{"compound": "the Σ13 (320)[001] symmetric tilt grain boundary in rock-salt TiN", "method": "GGA-PBEsol", "remark": "not checked against measurements", "grain boundary energy [J/m²]": 2.161}
{"compound": "the reaction CH3CH(CH3)OH* → CH3CH(CH2)OH* + H* on Mo(110)", "method": "harmonic transition-state theory on r2SCAN+rVV10//rev-vdW-DF2", "remark": "the same calculation in rev-vdW-DF2 missed its lab check on barriers", "log10 of the forward rate constant in s⁻¹ (200 °C)": 6.6, "log10 of the forward rate constant in s⁻¹ (300 °C)": 7.6, "log10 of the forward rate constant in s⁻¹ (400 °C)": 8.3, "log10 of the backward rate constant in s⁻¹ (300 °C, per site at unit coverages)": 1.8, "log10 of the reaction probability per collision from the gas (300 °C)": -0.1}
{"compound": "MeNH2 adsorbed on bare NiSi(010), in the setting Pnma, whose b is the shortest axis", "system": "adsorbed without dissociation, 0.89/nm²", "method": "r2SCAN+rVV10", "remark": "the thin slab distorts; the surface is metastable, as it has a lower form", "shortest bond from adsorbate N to surface Si [Å]": 1.93, "largest change in C-N bond length on adsorption [Å]": 0.022, "largest change in N-H bond length on adsorption [Å]": 0.012, "largest change in C-H bond length on adsorption [Å]": -0.009}
{"compound": "α-cristobalite SiO2(101) with 4.9 single silanols per nm²", "system": "Hf atom (in C7H12HfNO2; bonded to 2 O, N and 5 C, and to O of the surface) of the adsorbed product of the step O-Hf(C5H5)(NMe2)2* + H2O2 → O-Hf(C5H5)(NMe2)(OOH)* + HNMe2 (earlier: HfCp(NMe2)3 binds at O-H and loses NMe2 as HNMe2), coverage 0.61 per nm²", "method": "r2SCAN ΔSCF on r2SCAN+rVV10 geometries", "remark": "not checked against measurements; the product may have lower forms; less sure for a transition metal in a compound", "core-level Hf 4f7/2 binding-energy shift (relative to Hf bonded to 3 N and 5 C in gaseous HfCp(NMe2)3) [eV]": 0.98, "initial-state part of the Hf 4f7/2 shift (relative to Hf bonded to 3 N and 5 C in gaseous HfCp(NMe2)3) [eV]": 1.24, "final-state (screening) part of the Hf 4f7/2 shift (relative to Hf bonded to 3 N and 5 C in gaseous HfCp(NMe2)3) [eV]": -0.26}